First-principles data

Crystal, Space group, System, Method, Strain energy per atom [meV per atom], Direction-averaged in-plane stress σip (positive for tension) [GPa]
ordered Ga₀.₅In₀.₅N, "R-3m, #166", (0001) in-plane biaxial strain of -1.2%, PBEsol, 4.756, -5.722